RPBE on rescaled r²SCAN geometries predicts that a free-standing (111) nanofilm (thickness 1.12 nm) of cobalt disilicide in Fm-3m (11 atomic layers, both faces Si-terminated and cut 1.53 Å above the next Si layer) (remark: this method missed its lab check on elements' work functions) has an electron work function of 5.43 eV.

HSE06 on r²SCAN geometries gives an In atom (bonded to 6 O; 3.52 Å from the defect) at an O vacancy holding two H (charge 0; as two H on metals; the missing O was bonded to 2 Ga and 1 Zn; nearest metals Ga at 1.9 Å, Zn at 2.1 Å, Ga at 2.5 Å, Ga at 3.1 Å and Zn at 3.4 Å) in amorphous InGaZnO4 (remark: such values missed their lab check, which had only other elements; a learned potential made the glass) a ¹¹⁵In nuclear quadrupole coupling constant (C_Q) of 227 MHz.

r²SCAN on r²SCAN+rVV10 geometries gives an F atom (in F5W; bonded to W) of the adsorbed product of the step WF6 → WF5* + F* on adsorbate-free Ru(0001) (coverage 0.99 per nm²) (remark: the product may have lower forms) a ground-state q_Bader(F) of -0.59 e, an atoms-in-molecules (AIM) charge on F with the core vacancy present and its charge counted of 0.03 e and a core-hole-induced increase in the adsorbate's Bader electron count (overestimates CT) of 0.80.

r²SCAN + Boltzmann transport predicts that CsCl-type RhAl(110) with one adsorbed N atom per cell (100 Å² surface cell) (remark: this method missed its lab check on pure metals; a wider cell would probably scatter more) has a diffuse scattering fraction 1 - p (0 for specular scattering) of 0.282, a surface-scattering contribution to the resistivity–thickness product per surface, thick-film limit, averaged over current directions of 7.99 μΩ cm nm, a Δρ·d per surface, thick-film limit, I ∥ [001] of 7.65 μΩ cm nm, a Δρ·d per surface, thick-film limit, I ∥ [1-10] of 8.42 μΩ cm nm, a diffuse scattering cross-section per defect, σ_diff of 18.1 Å² and an increase in ρt over the clean surface, normalized to 1 defect per nm² of 5.12 μΩ cm nm.

PBE0-D3(BJ) on r²SCAN+rVV10 geometries predicts that the reaction Si-Si + H2O → Si-OH + H-Si of one molecule with one Si-Si bond in amorphous hydrogenated silicon with 10 at.% hydrogen content (simulated as H12Si108) (at one 2.43 Å bond picked for a low transition state and for a low product, with the attacked Si bonded to 4 Si, and the leaving Si to 4 Si at angles of 62°, 91° and 119° to the bond) (remark: barely checked against measurements; a learned potential made the glass; some cells of the glass have a lower form; probably about 0.2 eV too low, to judge by coupled cluster on molecules; the highest of 2 saddles) has a transition-state energy relative to the gas-phase molecule and pristine glass of 0.66 eV.

LAK on r²SCAN geometries predicts that a Zn atom (neighbours O at 1.92, 1.95 and 1.96 Å; H at 1.72 Å; nearest metal Zn at 2.84 Å; 1.72 Å from the defect) at interstitial H (charge 0; as H on metal; nearest metals Zn at 1.7 Å, Zn at 1.7 Å, Zn at 2.5 Å, Zn at 2.9 Å and Zn at 3.0 Å) in amorphous InZnO_x (In/Zn = 1/5) (remark: a learned potential made the glass; the structure isn't a minimum in HSE06; this form is never the stable one in HSE06) has a N_s↑ − N_s↓ in the atom's PAW sphere of -0.006 electrons, a p contribution to the atom's net spin in its projector augmented-wave (PAW) sphere of 0.009 electrons and a spin-up minus spin-down d occupation in the atom's PAW sphere of 0.047 electrons.

r²SCAN+rVV10 predicts that an N atom (bonded to 2 C and Hf, and to Al of the surface; one of 3 alike) of intact adsorbed Hf(NEtMe)4 on bare (0001) surface of α-Al2O3 (coverage 0.73 per nm²) has a smallest bond length d(N–C) of 1.48 angstrom, a N-C bond length (max) of 1.51 angstrom, a bond length d(N-Hf) of 2.30 angstrom, an adsorbate–substrate bond distance d(N–Al) of 1.89 angstrom and a vertical distance above the highest heavy atom of the adsorbate-free surface of 2.2 angstrom.

rev-vdW-DF2 gives the reaction iPr-amd* + HCOOH* → HiPr-amd* + HCOO* on Cu(111) (HiPr-amd: N,N'-diisopropylacetamidine, iPr-amd: N,N'-diisopropylacetamidinate) (remark: not checked against measurements) a reaction energy for separately adsorbed reactants and products of -0.55 eV.

ωB97X-D3(BJ) gives gaseous GaHI2 (name: hydridodiiodogallium) a Ga-H internuclear distance of 1.549 angstrom, a r(Ga-I) (center to ligand) of 2.450 angstrom, a H–Ga–I valence angle of 122 ° and an I-Ga-I bond angle of 116 °.

binary-encounter-Bethe (BEB) theory on Hartree-Fock orbitals with an ωB97M-V threshold gives gaseous Sn(acac) (name: (acetylacetonato)tin) (remark: not checked against measurements) a 8 eV total electron ionisation (EI) cross-section of 0.926 Å², a 10 eV total electron ionisation (EI) cross-section of 1.66 Å², a 12 eV total electron ionisation (EI) cross-section of 2.66 Å², a 15 eV total electron ionisation (EI) cross-section of 4.22 Å², a 20 eV total electron ionisation (EI) cross-section of 7.57 Å² and a 30 eV total electron ionisation (EI) cross-section of 12.7 Å².

transition-state theory on r²SCAN+rVV10 gives a single adatom of Mo on a one-layer-thick MoS2 sheet (remark: this method missed its lab check on barriers; functionals disagree on its spin) a jump rate per path along the easiest diffusion direction at 25 °C of 2.7e+09 s⁻¹, a jump rate per path along the easiest diffusion direction at 100 °C of 1.1e+10 s⁻¹, a jump rate per path along the easiest diffusion direction at 250 °C of 5.7e+10 s⁻¹ and a jump rate per path along the easiest diffusion direction at 400 °C of 1.4e+11 s⁻¹.

optB88-vdW//r²SCAN+rVV10 gives the reaction imidazole → N2C3H3* + H* (by N-H scission, opening one of the surface's Si-N bonds) on amorphous Si3N4 with 4.3 NH2 and 4.3 NH per 100 Å² of surface (1.16 nm² cell) (remark: r2SCAN+rVV10 missed its lab check on barriers; its edge-sharing tetrahedra may be unusually reactive; one patch of a glass that a learned potential made; the slab has a lower form) an energy barrier with respect to the adsorbed state of 1.07 eV and a transition-state energy relative to the separated reactants of 0.07 eV.

r²SCAN+rVV10 predicts that the band of the Hf-O stretch of OH bonded to Hf (mixed with the torsion of OH bonded to Hf; one mode per cell) at the reacting site before the step O-H* + SiMe3(NMe2) → O-SiMe3* + HNMe2 on hydroxyl-terminated monoclinic HfO2(-111) with 2.3 terminal and 2.3 bridged OH per nm² (1.3 nm² cell) has an average interatomic distance in the bonds that stretch of 2.037 angstrom, a Cartesian harmonic force constant k coupling the two atoms along their bond of 12.6 eV/Å² and a weight of the assigned motion in the band of 71 %.

rev-vdW-DF2//r²SCAN+rVV10 gives the reaction O(g) → O(surface) on initially bare Al(110), after adsorbing 1.1 O per nm² (0.90 nm² cell) (remark: r2SCAN+rVV10 missed its lab check) an avg. reaction energy, zero to current coverage of -7.17 eV.

rev-vdW-DF2 gives adsorbed NH2 on the (111) surface of molybdenum (1.2 nm² cell) a Φ(θ = 0.8 nm⁻²) of 4.00 eV, a q_Bader per adsorbate (average, 0.8 nm⁻²) of -0.52 e, a Φ(θ = 3.3 nm⁻²) of 3.29 eV, a q_Bader per adsorbate (average, 3.3 nm⁻²) of -0.56 e, a Φ(θ = 5.8 nm⁻²) of 2.71 eV and a q_Bader per adsorbate (average, 5.8 nm⁻²) of -0.57 e.

optB88-vdW on rev-vdW-DF2 geometries predicts that an ordered monolayer of the thiol C4H10S (R-SH → RS* + ½ H2, R = butyl) on bare Rh(111) substrate (4.6 molecules per nm², 2 per cell) (remark: not checked against measurements) has a per-molecule reaction energy ΔE_r (from the uncoated surface and gaseous reactant, ΔE_r < 0 favorable) of -2.27 eV.

PBE0-D3(BJ)//ωB97X-D3(BJ) predicts that the gas-phase dissociative ionization e⁻ + V(OH) → V + OH⁺ + 2 e⁻ (remark: not checked against measurements; a ground state's spin is unsure) has a thermochemical threshold E_th(0 K) of 17.67 eV.

rev-vdW-DF2 gives the loss of one H atom from surface-bound Ti(CH3CH(CH2)CH3)(CH3)Cl2 yielding Ti(CH3C(CH2)CH3)(CH3)Cl2 and H adsorbates on aluminum-terminated Al3Ti(110) (remark: this method puts whole depositions too far uphill) a reaction energy for separately adsorbed reactants and products of 0.42 eV.

r²SCAN-D4//ωB97X-D3(BJ) predicts that the gas-phase ion-pair formation e⁻ + SbHMe2 → SbHMe⁺ + CH3⁻ + e⁻ (remark: not checked against measurements) has a thermochemical threshold E_th(0 K) of 10.54 eV.

harmonic transition-state theory on RPBE//rev-vdW-DF2 gives decomposition of adsorbed CCCC to adsorbed CCC and adsorbed atomic carbon on Al/Co-terminated CoAl(110) (remark: the program warned about an electronic state) a log10 of the backward rate constant in site⁻¹ s⁻¹ at 300 °C and unit coverages of -0.6.

PBE0-D3(BJ)/SMD//B3LYP-D4 with 12 explicit outer waters gives NH3 binding to [Cr(NH3)3(H2O)3]³⁺ in water (giving [Cr(NH3)4(H2O)2]³⁺ + H2O) (remark: the same calculation in ωB97M-V/SMD missed its lab check; the method's mean absolute error on like measurements is 2.2 log units) a log10 of the association constant at 25 °C of 3.8.

rev-vdW-DF2 predicts that the sublimation of 2 ZnCl2(s) to Zn2Cl4(g) (framework structure, space group Pna21, 4 formula units per primitive cell) (remark: this method missed its lab check on differences between like compounds) has a zero-point energy change on sublimation of -3.5 kJ/mol.

r²SCAN+rVV10 predicts that the reaction Ge2H6(g) → GeH3* + GeH3* (dissociative adsorption) at two top atoms that surface each other across a trough (bare Si and bare Si) on otherwise hydrogen-terminated Si(110) surface (1.25 nm² cell) has a product Ge–Si distance for the shorter of the two bonds formed in the reaction of 2.39 angstrom and a bond length d_Ge–Si in the reaction product (longer of two new bonds) of 2.39 angstrom.

r²SCAN+rVV10 predicts that w-Al0.67Sc0.33N:La with La at 16.7% of cation sites (stress-free, one quasi-random Al24Sc16La8N48 cell) has an open-circuit longitudinal sound velocity along the c axis of 7.38 km s⁻¹.

r²SCAN+rVV10 gives the reaction P-O + HF → P-F + H-O of one molecule with one P-O bond in PSG with a cation fraction P/(P + Si) of 1/9 (model Si32P4O74) (at one 1.59 Å bond picked for a low product, with the attacked P bonded to 4 O, and the leaving O to 2 P at an angle of 132° to the bond, with the molecule beside it, before it reacts) (remark: the glass is a bond-switching model) an atoms-in-molecules (AIM) charge on the P undergoing attack of 3.77 e, a QTAIM charge of the leaving O atom of -1.55 e, a Bader charge of the fluorine from the molecule of -0.80 e and a partial charge (Bader) on the transferred H of 0.76 e.

LDA predicts that layered hexagonal (held flat) Al0.67Sc0.33N with Be on 12.5% of the cation sites and compensating vacancies on 4.17% of the N sites (stress-free, one quasi-random Al26Sc16Be6N46 cell) (remark: not checked against measurements) has a total energy relative to the wurtzite structure of 68.1 meV per formula unit.

RPBE + transition-state theory with r²SCAN vibrations predicts that Al2Ti in Cmmm (0.2 at.% excess Al, with the a axis shorter than b) (remark: the same calculation in r2SCAN missed its lab check on diffusion in compounds; a lower path may exist) has an activation energy for net-transport (non-tracer) diffusion of Ti along the c axis at 300 °C of 3.15 eV, a log10 D_Ti (cm²/s) at 100 °C, ∥ c, net transport, not tracer of -45.4, a log10 D_Ti (cm²/s) at 300 °C, ∥ c, net transport, not tracer of -30.7 and a log10 D_Ti (cm²/s) at 400 °C, ∥ c, net transport, not tracer of -26.5.

r²SCAN ΔSCF on r²SCAN+rVV10 geometries gives the clean (110) surface of GaP a P 2p3/2 core-level binding energy of an interior atom about 4 Å below the surface (relative to vacuum, calibrated against one experimental peak) of 133.77 eV.

B2GP-PLYP-D3(BJ)//ωB97X-D3(BJ) predicts that the gas-phase dissociation ZnMe(NHtBu) → Zn(NHtBu) + CH3 (remark: not checked against measurements) has a D_0 of 3.17 eV.

binary-encounter-Bethe (BEB) theory on Hartree-Fock orbitals with an ωB97M-V threshold gives gaseous BF3(OH2) (name: aquatrifluoroboron) (remark: not checked against measurements; its ionization threshold is unsure) a peak total electron-impact ionisation cross-section of 6.37 Å² and an electron energy at the peak of the ionisation cross section of 118 eV.

scalar-relativistic ωB97M-V predicts that a pair of neutral K and Re atoms in vacuum (lowest electronic state found, relative to the separate atoms) (remark: not checked against measurements) has an interaction energy at a separation of 0.3 Å of 8181.4 eV, an interaction energy at a separation of 0.35 Å of 5469.9 eV, an interaction energy at a separation of 0.4 Å of 3767.1 eV, an interaction energy at a separation of 0.45 Å of 2643.7 eV, an interaction energy at a separation of 0.5 Å of 1899.2 eV and an interaction energy at a separation of 0.6 Å of 1050.9 eV.

rev-vdW-DF2 predicts that an adlayer of RuCp on Ru/Si-terminated CsCl-type RuSi(110) (1.7 nm² cell) (remark: not checked against measurements) has an average formation energy per adsorbed species at 4.1 per square nanometre, referred to solid ruthenium and the gases CH4 and H2 of 5.66 eV.